RbKC2O2 in Cmcm, No. 63, +1.5% axial strain in the [010] direction by mBJ (remark: doubtful) → directionally averaged hole effective mass (harmonic mean) 4.275 m₀
Al3SbO7 in R3m, No. 160, with the lattice vectors of Al3PO7 by MACE-MPA-0 (machine-learned potential) → Hill-averaged shear modulus G_H 59.52 GPa, Young's modulus (Voigt–Reuss–Hill average) 159.8 GPa, elastic constant C11 294.8 GPa, elastic constant C12 181.8 GPa, elastic constant C13 144.2 GPa, elastic constant C33 150.9 GPa
C10H6Cl2N2S2 in P-1, No. 2, at 1 GPa by optB88-vdW → directionally averaged hole effective mass (harmonic mean) 4.882 m₀
Na2TiWN4 in I-4, No. 82 by DFT-PBEsol → elastic constant C33 92.30 GPa, elastic constant C44 45.00 GPa, polycrystalline Poisson's ratio ν (Hill average) 0.284, longitudinal wave velocity of the polycrystalline aggregate 5.011 km/s, shear sound speed (polycrystalline) 2.752 km/s, Θ_D (elastic) 373.0 K